At the r²SCAN+D3(BJ) level, SbAs₃Se₆ [Pmc2₁, No. 26] shows a mean electron mass of 0.32 electron masses.
According to r²SCAN+D3(BJ), NbSe₂Br₂ [C2/m, No. 12] (remark: doubtful) has a mean electron mass of 0.74 electron masses.
According to r²SCAN+rVV10, CsCaMnCl₆ [C2, No. 5] (remark: doubtful) has a mean electron mass of 7.04 electron masses.
According to rev-vdW-DF2, SnHg3Se4 [Pmn21] has a mean electron mass of 0.31 electron masses.